Simulation summary

C18H18Cl2N2O2 in P-1 by r2SCAN+rVV10 => energy above hull (E_hull) 232 meV atom⁻¹, E_coh 4.90 eV atom⁻¹, theoretical density 1.51 g/cm³